Simulation summary

1. TiCoGe (P-62m, #189): DFT (r2SCAN) colour CIELAB (L*) 79, colour CIELAB (a*) 2, colour CIELAB (b*) -1, colour CIELAB (C*) 2
2. YPd5Sn (P4/mmm, #123): DFT (r2SCAN) colour CIELAB (L*) 81, colour CIELAB (a*) -1, colour CIELAB (b*) 4, colour CIELAB (C*) 4
3. ZrTaOs (Imma): DFT (r2SCAN) colour CIELAB (L*) 80, colour CIELAB (a*) -2, colour CIELAB (b*) 2, colour CIELAB (C*) 3
4. YPd8In2 (C2/m, #12): DFT (r2SCAN) colour CIELAB (L*) 79, colour CIELAB (a*) 1, colour CIELAB (b*) 4, colour CIELAB (C*) 4
5. Y6Cu5Ga (Cmmm, #65): DFT (r2SCAN) colour CIELAB (L*) 70, colour CIELAB (a*) 0.00, colour CIELAB (b*) 6, colour CIELAB (C*) 6
6. LuPt2Cu3 (R3m): DFT (r2SCAN) colour CIELAB (L*) 83, colour CIELAB (a*) -4, colour CIELAB (b*) 8, colour CIELAB (C*) 9
7. Y4N3 (I4/mmm, #139): DFT (r2SCAN) colour CIELAB (L*) 53, colour CIELAB (a*) 11, colour CIELAB (b*) -10, colour CIELAB (C*) 15
8. PdTi6N4 (Cmcm, #63): DFT (r2SCAN) colour CIELAB (L*) 78, colour CIELAB (a*) 1, colour CIELAB (b*) 3, colour CIELAB (C*) 4
9. Au8ZnIn2 (Immm, #71): DFT (r2SCAN) colour CIELAB (L*) 89, colour CIELAB (a*) 0.00, colour CIELAB (b*) 5, colour CIELAB (C*) 5
10. Cu2SbTe (P-6m2, #187): DFT (r2SCAN) colour CIELAB (L*) 88, colour CIELAB (a*) -4, colour CIELAB (b*) 13, colour CIELAB (C*) 13
11. Co7Ru (Fm-3m, #225): DFT (r2SCAN) colour CIELAB (L*) 84, colour CIELAB (a*) -2, colour CIELAB (b*) 4, colour CIELAB (C*) 4
12. Y2C3 (I-43d): DFT (r2SCAN) colour CIELAB (L*) 82, colour CIELAB (a*) -9, colour CIELAB (b*) 33, colour CIELAB (C*) 34